Formula; Space group; System; Method; Remark; Formation energy from the elements [eV/atom]
NbW2PdSi5; Cm; -; PBE; doubtful: it includes the strain energy of another functional's geometry; -0.25
ThCr2Si2-type Zn₂BaP₂; -; -; PW91; -; -0.76
2H-GeC; -; wurtzite starting geometry; r2SCAN; -; 0.32
ordered Hg₀.₅Zn₀.₅Se; R3̄m, No. 166; -; r2SCAN; doubtful: it includes the strain energy of another functional's geometry; -0.28
V₃Ga₃P₈; P6̄, No. 174; -; RPBE; doubtful: it includes the strain energy of another functional's geometry; -0.01
Nb₃RuO₈; R3̄, No. 148; -; vdW-DF2; -; -2.47
Hf3SiO8; Cmmm; -; r2SCAN; doubtful: it includes the strain energy of another functional's geometry; -3.54
AlGaBAs₃; P3m1, No. 156; -; PBE; -; -0.08
VTiCN; R3m, No. 160; -; r2SCAN; -; -1.23
TaNb2WRu2; P4mm; -; LDA; -; -0.19
B2PSb; P3m1; -; r2SCAN; doubtful: it includes the strain energy of another functional's geometry; 0.09
ordered Hf₀.₅Ti₀.₅C; P6̄m2, No. 187; -; PBE; -; -0.81